Calculated properties

β-MoSi₂ (P6₂22), In substitutional on Mo (InMo), 1 in 9
functional: SCAN+rVV10
remark: doubtful: the cell isn't fully relaxed
theoretical HOMO-LUMO gap: 0.000 eV